## pyrite-type SnO2 (Pa-3), +2.25% shear strain between [110] and [001]
rigid-ion Morse (force field) results
strain-induced change in total energy: 2.139 meV/atom
σ_shear: 2.734 GPa

## Cd2Hg2S3Se (Pm, no. 6), -2.25% biaxial strain in the (010) plane, other dimensions held
PET-MAD-S 1.6 (machine-learned potential) results
strain-induced change in total energy: 10.52 meV/atom
mean biaxial stress (tension positive): -2.928 GPa

## MnHg3Se4 (P-43m, no. 215), +1% biaxial strain in the (111) plane
N12 results
strain-induced change in total energy: 1.217 meV/atom
mean biaxial stress (tension positive): 0.802 GPa

## BaRh3Zn2 (P6/mmm), -1.2% biaxial strain in the (0001) plane
r2SCAN results
strain-induced change in total energy: 3.339 meV/atom
mean biaxial stress (tension positive): -2.474 GPa

## BaSrY2O5 (P-1, no. 2), +0.75% biaxial strain in the (001) plane
PET-OMat-S (machine-learned potential) results
strain-induced change in total energy: 0.821 meV/atom
mean biaxial stress (tension positive): 1.016 GPa

## tetragonal MgF2, -3% biaxial strain in the (001) plane
CHGNet 0.3.0 (machine-learned potential) results
strain-induced change in total energy: 10.47 meV/atom
mean biaxial stress (tension positive): -5.077 GPa

## Y6AsP4Bi (C2/m), -0.8% uniaxial strain along [001]
MACE-MPA-0 (machine-learned potential) results
strain-induced change in total energy: 0.559 meV/atom
uniaxial stress (tension positive): -0.911 GPa

## NiAgGa4 (P4/mmm, no. 123), -1% uniaxial strain along [001]
PBEsol results
remark: doubtful
strain-induced change in total energy: 0.236 meV/atom

## MoRh3Al2 (P4/mmm, no. 123), -1.5% uniaxial strain along [001]
PBEsol results
strain-induced change in total energy: 2.470 meV/atom
uniaxial stress (tension positive): -3.936 GPa

## KNaSr2Cl6 (R3), +2.25% uniaxial strain along [11-20], other dimensions held
PBEsol results
strain-induced change in total energy: 1.252 meV/atom
uniaxial stress (tension positive): 0.748 GPa

## NiO (Fm-3m, no. 225), -0.8% biaxial strain in the (001) plane
PBEsol results
remark: not the ground state; doubtful
strain-induced change in total energy: 1.038 meV/atom
mean biaxial stress (tension positive): -2.159 GPa

## double perovskite Sr2AlNbO6, +3.6% uniaxial strain along [111]
r2SCAN results
strain-induced change in total energy: 14.15 meV/atom
uniaxial stress (tension positive): 10.54 GPa

## TiWCSi (R3m, no. 160), +1.2% biaxial strain in the (0001) plane
PET-MAD-S 1.6 (machine-learned potential) results
strain-induced change in total energy: 3.574 meV/atom
mean biaxial stress (tension positive): 3.754 GPa

## Cd5HgS3TeSe2 (Cm, no. 8), -2.4% biaxial strain in the (001) plane, other dimensions held
r2SCAN results
remark: doubtful: two programs disagree under PBEsol
strain-induced change in total energy: 13.35 meV/atom

## Ga6As3P2Sb (Cm, no. 8), +1% uniaxial strain along [001]
PET-MAD-S 1.6 (machine-learned potential) results
strain-induced change in total energy: 0.870 meV/atom
uniaxial stress (tension positive): 1.177 GPa

## CaSnC2O6 (R-3), +3% biaxial strain in the (0001) plane
PBEsol results
strain-induced change in total energy: 7.451 meV/atom
mean biaxial stress (tension positive): 3.161 GPa

## Ni3In2Se2 (R-3m, no. 166), +1% uniaxial strain along [1-100], other dimensions held
PET-OMAD-S (machine-learned potential) results
strain-induced change in total energy: 0.664 meV/atom
uniaxial stress (tension positive): 1.255 GPa

## RbPrSe2 (R-3m, no. 166), +1.6% biaxial strain in the (10-10) plane
MACE-MPA-0 (machine-learned potential) results
strain-induced change in total energy: 3.585 meV/atom
mean biaxial stress (tension positive): 1.034 GPa

## C40 CrSi2, +1% uniaxial strain along [11-20]
PET-MAD-S 1.6 (machine-learned potential) results
strain-induced change in total energy: 1.286 meV/atom
uniaxial stress (tension positive): 3.531 GPa

## COSe (R3m), +4.5% biaxial strain in the (10-10) plane, other dimensions held
LDA results
strain-induced change in total energy: 6.024 meV/atom
mean biaxial stress (tension positive): 1.034 GPa

## Fe13Ge3 (Pm-3m, no. 221), +1.5% uniaxial strain along [111]
HSE06 results
remark: doubtful
strain-induced change in total energy: 0.888 meV/atom
uniaxial stress (tension positive): 1.174 GPa

## Y2NbVO8 (I-4m2), +0.5% biaxial strain in the (110) plane
PBEsol results
strain-induced change in total energy: 0.344 meV/atom
mean biaxial stress (tension positive): 0.892 GPa

## ZnGa2SnO6 (R3), +3% uniaxial strain along [11-20], other dimensions held
PET-MAD-S 1.6 (machine-learned potential) results
strain-induced change in total energy: 9.650 meV/atom
uniaxial stress (tension positive): 9.597 GPa

## Hf4MoSi3 (I4/mcm, no. 140), +1.6% biaxial strain in the (110) plane, other dimensions held
r2SCAN results
remark: doubtful
strain-induced change in total energy: 10.70 meV/atom

## ordered Ta0.5Nb0.5Pd3 (P-6m2, no. 187), +2% biaxial strain in the (11-20) plane
PET-MAD-S 1.6 (machine-learned potential) results
strain-induced change in total energy: 12.02 meV/atom
mean biaxial stress (tension positive): 6.165 GPa

## K2PtBr6 (P4/mnc), +0.75% biaxial strain in the (001) plane
PET-OMAD-S (machine-learned potential) results
strain-induced change in total energy: 0.177 meV/atom
mean biaxial stress (tension positive): 0.108 GPa

## Hg2MgSTe2 (I-4m2, no. 119), +1% biaxial strain in the (110) plane, other dimensions held
PBEsol results
strain-induced change in total energy: 1.699 meV/atom
mean biaxial stress (tension positive): 0.884 GPa

## SnSb2O6 (C2/c, no. 15), -0.8% biaxial strain in the (001) plane
MACE-MPA-0 (machine-learned potential) results
strain-induced change in total energy: 0.952 meV/atom
mean biaxial stress (tension positive): -1.409 GPa

## FeCo3Ni3 (P6_3/m, no. 176), -3.6% biaxial strain in the (0001) plane
MACE-MPA-0 (machine-learned potential) results
strain-induced change in total energy: 43.43 meV/atom
mean biaxial stress (tension positive): -19.28 GPa

## Ba2AgSbO6 (I4/m), -2.4% uniaxial strain along [001]
r2SCAN results
strain-induced change in total energy: 2.066 meV/atom
uniaxial stress (tension positive): -1.886 GPa

## SrCuSeF (P4/nmm), -1.5% biaxial strain in the (001) plane
CHGNet 0.3.0 (machine-learned potential) results
strain-induced change in total energy: 1.616 meV/atom
mean biaxial stress (tension positive): -0.915 GPa

## Sn6GeSi5 (P3m1, no. 156), +1.5% biaxial strain in the (11-20) plane, other dimensions held
PET-MAD-S 1.6+D3(BJ) (machine-learned potential) results
strain-induced change in total energy: 4.836 meV/atom
mean biaxial stress (tension positive): 1.852 GPa